orthorhombic Sc2SnSe4 (space group Pnma)
functional: the study of doping limits (r²SCAN+rVV10, against HSE06's band edges)
p-type doping limit relative to the valence band maximum: 0.18 eV
CBM energy minus n-type Fermi-level pinning energy: 0.59 eV

TlI (space group Fm-3m)
functional: the study of doping limits (r²SCAN, against HSE06's band edges)
p-type doping limit relative to the valence band maximum: -0.52 eV
CBM energy minus n-type Fermi-level pinning energy: 0.63 eV
minimum of the electron and hole doping limits: -0.52 eV

Li3VS4 (space group P-43m)
functional: the study of doping limits (r²SCAN+rVV10, against HSE06's band edges)
p-type doping limit relative to the valence band maximum: 1.00 eV
CBM energy minus n-type Fermi-level pinning energy: 0.11 eV
minimum of the electron and hole doping limits: 0.11 eV

orthorhombic Cs2Ge2O3 (space group Pnma)
functional: the study of doping limits (r²SCAN, against HSE06's band edges)
p-type doping limit relative to the valence band maximum: 0.17 eV